Simulation summary

formula  symmetry  functional  G [GPa]  Young's modulus [GPa]
monoclinic MgNiGa2Cr2O8  #5  r2SCAN+U  94  246
orthorhombic BaRh5Sb3  #63  r²SCAN  46  124